Calculated properties

Formula & System & Functional & Result \\
\hline
Ti-doped polar orthorhombic HfO$_2$ (Pca2₁) with Ti on 6.25% of cation sites & (001) film, in-plane biaxial strain -1%, a single quasi-random Hf$_{30}$Ti$_2$O$_{64}$ configuration & r2SCAN+rVV10 & mean Born effective charge of Ti 5.17 e; mean Born effective charge of Hf 5.23 e; mean Born effective charge of O -2.61 e \\
tetragonal (P42/nmc) ZrO$_2$ doped with 6.25 at.% Ti (cation basis) & epitaxially strained to the (111) plane of the polar phase at +1% biaxial strain, in its own lowest-energy orientation, single Zr$_{30}$Ti$_2$O$_{64}$ SQS & r2SCAN+rVV10 & mean Born effective charge of Ti 5.23 e; mean Born effective charge of Zr 5.44 e; mean Born effective charge of O -2.71 e \\
polar orthorhombic (Pca21) ZrO2 with Ti on 18.8% of the cation sites & stress-free, one quasi-random Zr26Ti6O64 cell & r2SCAN+rVV10 & mean Born effective charge of Ti 5.34 e; mean Born effective charge of Zr 5.44 e; mean Born effective charge of O -2.71 e \\
monoclinic (P21/c) Hf0.5Zr0.5O2 with Ti on 6.25% of the cation sites & clamped to the polar phase's (111) plane at +1% biaxial strain, in its own lowest orientation, one quasi-random Hf15Zr15Ti2O64 cell & r2SCAN+rVV10 & mean Born effective charge of Ti 5.16 e; mean Born effective charge of Hf 5.24 e; mean Born effective charge of Zr 5.30 e; mean Born effective charge of O -2.63 e \\